transition-state theory on rev-vdW-DF2//r2SCAN+rVV10 (no better than guessing on published processes) run on pristine Mo(110) compared to a-SiO2 with a surface OH density of 4.1 per nm², initial uptake of MoCl5 after the inhibitor p-toluidine (100 Pa; a full layer wherever it stays), P_prec = 10 Pa (remark: this method missed its lab check on sticking probabilities; first steps on ideal surfaces, not a film's selectivity; one patch of a glass that a learned potential made; the slab has a lower form; this approach missed its lab check on selectivity; uptake on Mo(110) may be too high; uptake on SiO2 may be too low) finished: log10[uptake rate on Mo(110) / uptake rate on SiO2] at 250 °C = 2.0, log10[uptake rate on Mo(110) / uptake rate on SiO2] at 400 °C = 2.5